First-principles data

monoclinic HfO2 (space group P21/c), Si on Hf's site next to Ti on Hf's site, charge -1, spin 1/2, about C1 symmetry, nucleus: Hf with 7 O at 2.06 to 2.24 Å, 3.34 Å from the atom with the most spin | PBEsol on HSE06 geometries | ∫(ρ↑ − ρ↓) dV over the atom's Voronoi cell 0.003 electrons
a-In–Ga–Zn–O with cation ratio In:Ga:Zn = 3:1:2, Ga atom (bonded to 4 O; 2.88 Å from the defect) at an O vacancy with one H 2.8 Å away (charge -1; as H on metal; the missing O was bonded to 2 In, 1 Ga and 1 Zn; the metals nearest to the vacant site are In at 1.5 Å, In at 2.1 Å, Zn at 2.2 Å, Ga at 2.2 Å and Ga at 3.4 Å) | r²SCAN (remark: not checked against measurements; a learned potential made the glass; metals trap two of the electrons, and in HSE06 such forms are almost never as stable as charge +1; without the cell's charged background, about 0.2 eV higher per unit of positive charge; with the core hole its sign may differ) | Ga 1s binding energy shift in the initial-state approximation, relative to the Ga mean in the pristine film 0.23 eV | initial-state contribution to the Ga 1s binding energy shift, referenced to the same atom with no defect present 0.01 eV
W (space group Im-3m), ordered alloy formed by replacing 1 out of every 16 W atoms with Rh, neutral W15Rh cell of symmetry Pm-3m, in tension along [100], other stresses relaxed | r²SCAN | volume strain εV in tension at ε = 1% 0.4 % | volume strain εV in tension at ε = 2.5% 1.0 % | volume strain εV in tension at ε = 5% 2.0 % | volume strain εV in tension at ε = 7.5% 2.8 % | volume strain εV in tension at ε = 10% 3.5 % | volume strain εV in tension at ε = 12.5% 3.9 %
amorphous In-Ga oxide (In:Ga = 1:2), O atom (neighbours Ga at 1.90 Å (which has 5 O), In at 2.04 Å (6 O), In at 2.07 Å (5 O); 3.62 Å from the defect) at an O vacancy (charge 0; the missing O was bonded to 1 In and 2 Ga; nearest metals Ga at 1.4 Å, Ga at 2.0 Å, In at 2.1 Å, Ga at 3.4 Å and Ga at 3.4 Å), 1 eV broadening, energy scale calibrated to ZnO's measured peak | r2SCAN with a full core hole (remark: such values missed their lab check; a learned potential made the glass) | O K-edge XANES onset energy at σ = 0.25 Mb 531.50 eV | centre of gravity of the oxygen K-edge X-ray absorption spectrum over 528–548 eV 538.88 eV | energy of the 1st of 2 peaks in the oxygen K-edge X-ray absorption spectrum 532.5 eV | E_peak (O K-edge XAS, 2nd of 2 peaks) 538.5 eV
Cr(CO)4⁻ + PH3 channel of dissociative attachment to Cr(CO)4(PH3) in the gas phase | r2SCAN-D4//ωB97X-D3(BJ) (remark: not checked against measurements) | thermodynamic threshold energy at 0 K -0.57 eV
amorphous-phase ZrSiO4, reaction Si-O + NH3 → Si-NH2 + H-O of one molecule with one Si-O bond, at one 1.68 Å bond picked for a low product, with the attacked Si bonded to 4 O, and the leaving O to 1 Si and 2 Zr at angles of 101° and 129° to the bond, at the transition state | r2SCAN+rVV10 (remark: a learned potential made the glass; other bonds change too) | net charge on the attacked Si by Bader partitioning 3.21 e | net Bader charge on the departing O -1.38 e | net Bader charge on the reacting molecule's N -1.56 e | Bader charge on the transferred H atom 0.55 e
unfunctionalized ZrN(100), ordered monolayer of the thiol C12H26S (R-SH → RS* + ½ H2, R = dodecyl) | BEEF-vdW on rev-vdW-DF2 geometries (remark: not checked against measurements; a small difference, which magnifies errors) | ΔE per added molecule (3.18 → 3.82 molecules/nm², ΔE < 0 favorable) -2.6 eV | ΔE per added molecule (3.82 → 4.77 molecules/nm², ΔE < 0 favorable) -2.6 eV
the transition state of the gas-phase addition WOF4 + H2S → W(OH)(SH)F4, singlet path | ωB97X-D3(BJ) | r(H–S) for the bond being broken 1.68 Å | Mayer bond order of the breaking H–S bond 0.48 | W-S distance (forming bond) 2.59 Å | MBO of the forming W–S bond 0.74 | H-O distance (forming bond) 1.19 Å | MBO of the forming H–O bond 0.46
TiSi2 (space group Cmcm), Ni migration by the vacancy mechanism, on Ti's site, paired with a vacancy of Ti, axes a < c < b | PBEsol on r2SCAN geometries (remark: the same calculation in r2SCAN missed its lab check) | extrinsic diffusion activation energy (fixed vacancy concentration) 3.52 eV
Ni3Si (space group Pm-3m), randomly placed Ni atoms on Si sites, 5.8 per 100 lattice sites, or 23% of the Si sites, begun with parallel moments | GGA-PBEsol | shortest Si–Si distance 3.44 Å | minimum Si–Ni nearest-neighbor distance 2.40 Å | shortest Ni–Ni distance 2.42 Å
amorphous Ga-Zn oxide (Ga:Zn = 5:1), Ga atom (neighbours O at 1.87, 1.88, 1.90, 1.95 and 2.18 Å; nearest metal Ga at 2.91 Å; 6.79 Å from the defect) at an O vacancy (charge +1; the missing O was bonded to 4 Ga; nearest metals Ga at 1.8 Å, Ga at 2.0 Å, Ga at 2.2 Å, Ga at 2.4 Å and Ga at 3.0 Å) | r²SCAN (remark: not checked against measurements; a learned potential made the glass; this method's Ga and In couplings were 30 to 70% too small in two measured radicals; the isotropic part lacks core polarization; this form is never the stable one in HSE06) | ⁶⁹Ga isotropic HFC constant 116 MHz | ⁶⁹Ga hyperfine tensor eigenvalue closest to zero 113 MHz | gallium-69 principal hyperfine parameter A of intermediate magnitude 114 MHz | ⁶⁹Ga HFC tensor principal value of greatest magnitude 122 MHz
gas-phase proton-transfer reaction SiH2I2 + (CH3)3CNH2 → SiH2INHC(CH3)3 + HI | CCSD(T)//ωB97X-D3(BJ) | H(products) − H(reactants) at 298 K 7.4 kJ mol⁻¹
NbC (space group Fm-3m), Mg migration by the vacancy mechanism, on Nb's site, paired with a vacancy of Nb | r²SCAN (remark: this method missed its lab check) | extrinsic diffusion activation energy (fixed vacancy concentration) 5.04 eV
Mo (space group Im-3m), unsupported (110) film with a thickness of 4.91 nm, made, 22 atomic layers, 300 K, current along [1-1-1], by projection on atomic spheres | r²SCAN | ballistic conductance projected onto layer 13 from the top, normalized to the total 4.4 % | ballistic conductance projected onto layer 14 from the top, normalized to the total 4.4 % | ballistic conductance projected onto layer 15 from the top, normalized to the total 4.4 % | ballistic conductance projected onto layer 16 from the top, normalized to the total 4.4 % | ballistic conductance projected onto layer 17 from the top, normalized to the total 4.3 % | ballistic conductance projected onto layer 18 from the top, normalized to the total 4.2 %
As on Se's site in free-standing monolayer 1T-SnSe2 | dielectric-dependent range-separated hybrid r2SCAN (remark: the defect holds the carrier little better than the perfect sheet does; the same atoms are lower as another defect; such values missed their lab check) | E(+2/+1) - E_VBM 0.07 eV | E_CBM - E(+2/+1) 2.30 eV | defect level ε(+2/+1) with respect to the vacuum level -6.98 eV
single Pb atom on free-standing monolayer 1H-MoTe2 with a single Mo vacancy, where it lands | r2SCAN+rVV10 (remark: this method missed its lab check) | distance from the sheet's mid-plane 3.60 Å
GaAs (space group F-43m), B on Ga's site at the As core of the 90° Shockley partial, Burgers vector 1/6⟨112⟩, line along ⟨110⟩, glide plane (111), core structure: glide set, with the double-period reconstruction, one defect per 16.0 Å of line | r²SCAN | d_min(B–X) in bulk, X = any neighboring atom, charge state 0 2.17 Å | Löwdin atomic charge on B in the bulk (q = 0) -0.37 e | V_rel in bulk (charge state 0) -21.4 Å^3
amorphous Ga-Zn mixed oxide with a molar Ga-to-Zn ratio of 1:1, Zn atom (bonded to 4 O at 1.88 to 2.11 Å), defect-free, quenched sample 7 | r²SCAN (remark: such values missed their lab check; a learned potential made the glass) | ⁶⁷Zn quadrupole coupling constant (C_Q) 22.8 MHz | quadrupolar asymmetry parameter ηQ 0.87
WSi2 (space group I4/mmm), Ir diffusing by the vacancy mechanism, starting from Ir on Si's site and a vacancy of Si, whose lowest pair has Ir moved to W's site, rich limits set by the pure elements or spontaneous vacancies, ignoring other compounds | r²SCAN (remark: this method missed its lab check; may not be converged with the cell's size; an upper bound; sensitive to the numerical settings; diffusion in real samples may be far faster) | activation energy of diffusion with equilibrium vacancies, W-rich 1.90 eV | activation energy of diffusion with equilibrium vacancies, Si-rich 2.37 eV
diamond-cubic Ge (space group Fd-3m), (O_{i}–Sb_{Ge}) defect complex, at the measured lattice, charge +1, C1 symmetry, local vibrational mode: the highest of 2, an asymmetric Ge-O-Ge stretch | r²SCAN | kinetic energy distribution (KED) fraction for the O atom in the defect 0.91 | fraction of the mode's kinetic energy on a Ge atom 1.77 Å from the defect's O atom 0.05 | fraction of the mode's kinetic energy on a Ge atom 1.78 Å from the defect's O atom 0.04 | angle between ⟨111⟩ and the displacement of the defect O atom 3 degrees
clean Cu(111) surface, N atom (bonded to H, C and Si) of intact adsorbed SiH2(NHtBu)2, coverage 0.67 per nm² | r2SCAN on r2SCAN+rVV10 geometries | Bader charge on N in the ground state -1.58 e | Q_Bader of N (final state, incl. core-hole charge) -1.39 e | Bader electrons gained by the adsorbate upon core-hole creation (overestimates the charge transfer) 0.56
diamond cubic Si (space group Fd-3m), (Cl_{i}–Se_{Si}) defect complex, net spin 0 μB at charge +1 and 1 μB at charge 0 | HISS (remark: it has rearranged away from the named sites; depends on the cell's size; from an extrapolated curve; such barriers missed their lab check, and real ones can be far lower) | ΔEb for electron capture, q = +1 (classical, from potential energy curves along the configuration coordinate) 0.04 eV
a-In–Ga–Zn–O with cation ratio In:Ga:Zn = 2:1:3, 19 O atoms (those within 4 Å of the defect) at an O vacancy with one H 3.6 Å away (charge -1; as H on metal; the missing O was bonded to 1 In, 2 Ga and 1 Zn; the metals nearest to the vacant site are Ga at 1.3 Å, In at 1.7 Å, Zn at 2.7 Å, Ga at 3.1 Å and Zn at 3.3 Å) | r²SCAN (remark: not checked against measurements; a learned potential made the glass; metals trap two of the electrons, and in HSE06 such forms are almost never as stable as charge +1; without the cell's charged background, about 0.2 eV higher per unit of positive charge) | initial-state contribution to the mean oxygen 1s binding-energy shift from the same atoms in the absence of the defect -0.15 eV
cubic Y2O3, (V_{Y}–V_{O}) defect complex, charge -2, spin 1/2, on the Y site with 6 O at a mean 2.28 Å, about C1 symmetry, nucleus: Y with 5 O at 2.22 to 2.30 Å, 4.2 Å from the atom with the most spin | DD-PBE0 on HSE06 geometries (remark: hardly checked against measurements for such a metal; the orbital term is left out, and may be large; the isotropic part lacks core polarization) | A_iso(⁸⁹Y) -85.9 MHz | anisotropic ⁸⁹Y hyperfine parameter b (A∥ = a + 2b) -6.96 MHz
tetragonal rutile SnO2, point defect S_{O}, net spin 0 μB at charge +2 and 1 μB at charge +1, in a metastable form at charge +2 | r²SCAN (remark: one charge is never the lowest (negative U); from an extrapolated curve; such values missed their lab check) | E_rel (q = +2, from the q = +1 geometry) 3.53 eV | E_rel (q = +1, from the q = +2 geometry) 2.72 eV
near-interface V_Ga, fully strained (pseudomorphic) Al0.5Ga0.5N on GaN(0001), 4.2 Å into the GaN from interface 2, the N face, (000-1), of GaN against Al0.5Ga0.5N, at a site bonded to 4 N | HSE06 (remark: one site in one model; a metastable level; a broken-symmetry spin state; this method missed its lab check) | defect transition level (+1/0) above EV of GaN 0.70 eV | E_CBM(GaN) − ε(+1/0) 2.51 eV | defect transition level (+1/0) above EV of Al0.5Ga0.5N 0.96 eV | E_CBM(Al0.5Ga0.5N) − ε(+1/0) 3.19 eV
Ga-site vacancy close to the interface of SiO2 on the polar Al0.25Ga0.75N faces, 1.2 Å into the Al0.25Ga0.75N from interface 2, the N face, (000-1), of Al0.25Ga0.75N against SiO2, at a site bonded to 4 N | HSE06 (remark: one site in one model; a metastable level; the defect moves or rebonds away from this site; this method missed its lab check) | defect transition level (-1/-2) above EV of Al0.25Ga0.75N 1.88 eV | E_CBM(Al0.25Ga0.75N) − ε(-1/-2) 1.84 eV | trap energy ET − EV for the -1/-2 transition, with respect to the a-SiO2 valence band 2.77 eV | (-1/-2) charge transition level below the CBM of amorphous SiO2 4.71 eV
a-In–Ga–Zn–O with cation ratio In:Ga:Zn = 1:1:4, Zn atom (bonded to 4 O; 3.99 Å from the defect) at an O vacancy (charge 0; the missing O was bonded to 3 Zn; nearest metals Zn at 1.6 Å, Zn at 1.7 Å, Zn at 2.1 Å, Zn at 3.0 Å and Zn at 3.0 Å) | r²SCAN (remark: such values missed their lab check; a learned potential made the glass) | ⁶⁷Zn quadrupole coupling constant (C_Q) -19.0 MHz | quadrupolar asymmetry parameter ηQ 0.53
amorphous In-Ga oxide (In:Ga = 2:1), O atom (bonded to 2 In and 1 Ga; 2.52 Å from the defect) at interstitial H (charge +1; as a hydroxyl; nearest metals Ga at 2.6 Å, In at 2.7 Å, In at 2.8 Å, In at 2.8 Å and Ga at 3.1 Å) | r²SCAN (remark: such values missed their lab check; a learned potential made the glass) | ¹⁷O quadrupole coupling constant (C_Q) 5.13 MHz | quadrupolar asymmetry parameter ηQ 0.33
hydroxylated monoclinic ZrO2(-111) surface (4.5 bridging OH/nm²), Cl atom (bonded to Si, and to Zr of the surface; one of 2 alike) of intact adsorbed SiCl4, coverage 0.75 per nm² | PBEsol ΔSCF on r2SCAN+rVV10 geometries (remark: not checked against measurements; partly dissociated, with a bond stretched by over 18%; a bond of the surface opens) | Cl 2p3/2 BE shift (reference: Cl attached to Si in SiCl4 vapor) -3.39 eV
gaseous SnCp(OH), name: (cyclopentadienyl)(hydroxo)tin | G0W0@ωB97X-D3(BJ)//ωB97X-D3(BJ) (remark: not checked against measurements) | binding energy of occupied level 2 counted down from the HOMO, degenerate levels counted once 8.7 eV | binding energy of occupied level 3 counted down from the HOMO, degenerate levels counted once 9.3 eV | binding energy of occupied level 4 counted down from the HOMO, degenerate levels counted once 11.0 eV | binding energy of occupied level 5 counted down from the HOMO, degenerate levels counted once 12.4 eV | binding energy of occupied level 6 counted down from the HOMO, degenerate levels counted once 13.0 eV | binding energy of occupied level 7 counted down from the HOMO, degenerate levels counted once 13.5 eV
β-PbF2(111), reaction Pb(NMe2)* + F* + Ga(NMe2)3(g) → Pb(NMe2)2* + GaF(NMe2)2(g) at a top Pb atom (originally bonded to 7 F), 1.35 nm² cell | ωB97M-V//r2SCAN+rVV10 (remark: not checked against measurements; may include a rearrangement of the surface) | reaction energy of the ligand's uptake 0.59 eV